First-principles data

Within HSE06, magnesium on the aluminum site (Mg_Al) in ordered In₀.₂₅Al₀.₇₅As (space group P-43m) (alloy with ordered site occupancies) (remark: not checked against measurements) is found to have a max. stable charge state q of 0.00 e and a q_min (lowest stable charge state) of -1 e.

Bismuth on the sulfur site (Bi_S) in 1T-HfS₂ (space group P-3m1) was studied in r2SCAN+rVV10 with HSE06 band edges (remark: a further charge may be stable; a charge may not be stable; this method missed its lab check), where its max. stable charge state q equals 5 e.

Within r2SCAN+rVV10 with HSE06 band edges, Si on Pb's site in galena (PbS) (space group Fm-3m) (remark: this method missed its lab check) is found to have a max. stable charge state q of 2 e and a q_min (lowest stable charge state) of 0.00 e.

A hydrogen interstitial defect (Hᵢ) in ordered AlSb₀.₅As₀.₅ (space group P-4m2) (alloy with ordered site occupancies) was studied in HSE06 (remark: a lower state may be missing), where its max. stable charge state q equals 1 e and its q_min (lowest stable charge state) equals -1 e.

Re on Zr's site in HfZrO4 (space group Cmmm) was studied in DD-RSH-CAM, where its max. stable charge state q equals 3 e.

A silver interstitial defect (Agᵢ) in zincblende BP was studied in HSE06 (remark: a lower state may be missing; this method missed its lab check), where its max. stable charge state q equals 1 e and its q_min (lowest stable charge state) equals 0.00 e.

substitutional F at the S site in a freestanding 2H-WS₂ monolayer under a compressive biaxial strain of 2% was studied in dielectric-dependent range-separated hybrid r2SCAN, where its upper limit of the stable charge-state range equals 1 e and its q_min (stable charge states) equals -1 e.

Within HSE06, tin on the sulfur site (Sn_S) in ordered ZnSe₀.₂₅S₀.₇₅ (space group P-43m) (alloy with ordered site occupancies) (remark: a further charge may be stable) is found to have a max. stable charge state q of 4 e.

Within DD-RSH-CAM, silicon on the aluminum site (Si_Al) in ordered Ga₀.₈₇₅Al₀.₁₂₅As (space group F-43m) (alloy with ordered site occupancies) (remark: this method missed its lab check) is found to have a max. stable charge state q of 1 e and a q_min (lowest stable charge state) of 0.00 e.

Within r2SCAN with HSE06 band edges, interstitial K in Aurivillius-phase SrBi2Ta2O9 (space group Cmc21) (remark: a lower state may be missing) is found to have a max. stable charge state q of 1 e and a q_min (lowest stable charge state) of 0.00 e.

Within DD-RSH-CAM, a ruthenium interstitial defect (Ruᵢ) in ordered Ga₀.₂₅Al₀.₇₅P (space group P-43m) (alloy with ordered site occupancies) (remark: a lower state may be missing; this method missed its lab check) is found to have a max. stable charge state q of 2 e.

Molybdenum on the zinc site (Mo_Zn) in ordered inverse spinel O₄SnZn₂ (space group P4₁22) (site 4a, first coordination shell 6 × O, average site–O distance 2.13 Å) was studied in DD-RSH-CAM (remark: a lower state may be missing; a further charge may be stable), where its max. stable charge state q equals 4 e and its q_min (lowest stable charge state) equals 0.00 e.

Within r2SCAN+rVV10 with HSE06 band edges, phosphorus on the tellurium site (P_Te) in ordered Mg₀.₇₅Cd₀.₂₅Te (space group P-43m) (alloy with ordered site occupancies) (remark: this method missed its lab check) is found to have a max. stable charge state q of 1 e and a q_min (lowest stable charge state) of -1 e.

Cerium on the barium site (Ce_Ba) in tetragonal BaO₃Ti was studied in HSE06 (remark: the perfect host is probably unstable at 0 K; a further charge may be stable; not checked against measurements), where its max. stable charge state q equals 2 e and its q_min (lowest stable charge state) equals 0.00 e.

Iron on the yttrium site (Fe_Y) in yttrium aluminum garnet (Al₅O₁₂Y₃) was studied in HSE06 (remark: the carriers may be the host's own; a charge may not be stable; this method missed its lab check), where its max. stable charge state q equals 2 e.

K on La's site in hexagonal La2O3 (space group P-3m1) was studied in r2SCAN with HSE06 band edges (remark: a further charge may be stable), where its max. stable charge state q equals 0.00 e and its q_min (lowest stable charge state) equals -2 e.

Tantalum on the silicon site (Ta_Si) in hafnon (HfO₄Si) was studied in DD-RSH-CAM (remark: a further charge may be stable; this method missed its lab check), where its max. stable charge state q equals 1 e.

Within DD-RSH-CAM, magnesium on the gallium site (Mg_Ga) in wurtzite GaN (space group P6₃mc) (remark: a charge may not be stable; a further charge may be stable; this method missed its lab check) is found to have a max. stable charge state q of 1 e.

A palladium interstitial defect (Pdᵢ) in ordered AlSb₀.₁₂₅As₀.₈₇₅ (space group F-43m) (alloy with ordered site occupancies) was studied in r2SCAN with HSE06 band edges (remark: a lower state may be missing), where its max. stable charge state q equals 1 e and its q_min (lowest stable charge state) equals 0.00 e.

Potassium on the silicon site (K_Si) in O₄SiZr (space group I4₁/amd) was studied in HSE06, where its max. stable charge state q equals 2 e and its q_min (lowest stable charge state) equals -3 e.

Nitrogen on the selenium site (N_Se) in rhombohedral Bi₂Se₃ (6c Wyckoff site, 3 Bi neighbors, mean distance 2.85 Å) was studied in DD-RSH-CAM (remark: this method missed its lab check), where its max. stable charge state q equals 0.00 e and its q_min (lowest stable charge state) equals -1 e.

Manganese on the scandium site (Mn_Sc) in ordered Sc₀.₁₂₅Al₀.₈₇₅N (space group Cm) (alloy with ordered site occupancies) was studied in r2SCAN with HSE06 band edges (remark: a further charge may be stable; this method missed its lab check), where its max. stable charge state q equals 2 e and its q_min (lowest stable charge state) equals -1 e.

Cl on Te's site in BiSbTe3 (space group P2/m) (an ordered alloy, on the 1e site with 2 Sb + 4 Bi neighbours at a mean 3.23 Å) was studied in HSE06 (remark: a further charge may be stable; this method missed its lab check), where its max. stable charge state q equals 1 e and its q_min (lowest stable charge state) equals 0.00 e.

Niobium on the aluminum site (Nb_Al) in CuAu-I Ga₀.₅Al₀.₅As (alloy with ordered site occupancies) was studied in DD-RSH-CAM (remark: a charge may not be stable), where its max. stable charge state q equals 2 e.

Within DD-RSH-CAM, tin on the arsenic site (Sn_As) in cubic AsGa (remark: this method missed its lab check) is found to have a max. stable charge state q of 1 e and a q_min (lowest stable charge state) of -1 e.

A manganese interstitial defect (Mnᵢ) in orthorhombic perovskite O₃PbZr (space group Pbam) was studied in r2SCAN with HSE06 band edges (remark: a lower state may be missing; a further charge may be stable), where its max. stable charge state q equals 4 e.

Silver on the niobium site (Ag_Nb) in ζ-Nb₂O₅ was studied in r2SCAN with HSE06 band edges (remark: a further charge may be stable), where its max. stable charge state q equals 6 e and its q_min (lowest stable charge state) equals -4 e.

Erbium on the cadmium site (Er_Cd) in cadmoselite (CdSe) was studied in HSE06 (remark: a further charge may be stable; this method missed its lab check), where its max. stable charge state q equals 1 e and its q_min (lowest stable charge state) equals 0.00 e.

Within HSE06, strontium on the aluminum site (Sr_Al) in Al₂MgO₄ spinel (space group Fd-3m) (remark: a lower state may be missing; a further charge may be stable; not checked against measurements) is found to have a max. stable charge state q of 1 e and a q_min (lowest stable charge state) of -1 e.

Antimony on the magnesium site (Sb_Mg) in ordered Mg₀.₂₅Zn₀.₇₅Se (space group P-43m) (alloy with ordered site occupancies) was studied in r2SCAN with HSE06 band edges (remark: a charge may not be stable), where its max. stable charge state q equals 3 e.

Within HSE06, an iron interstitial defect (Feᵢ) in luzonite Ga₀.₇₅Al₀.₂₅As (space group P-43m) (alloy with ordered site occupancies) (remark: a lower state may be missing; a charge may not be stable; this method missed its lab check) is found to have a max. stable charge state q of 2 e.

Within DD-RSH-CAM, silver on the boron site (Ag_B) in cubic AsB is found to have a max. stable charge state q of 1 e and a q_min (lowest stable charge state) of -2 e.